Formula  Symmetry  Method  E_onset (α = 10 μm⁻¹) [eV]  Power reflection coefficient at 589 nm [%]  Refractive index at 589 nm  Imaginary part of the refractive index at 589 nm  Refractive index at 193 nm  Imaginary part of the refractive index at 193 nm
SiH4  C2/c  HSE06+D3  8.204  4.217  1.517  0.000  1.763  0.000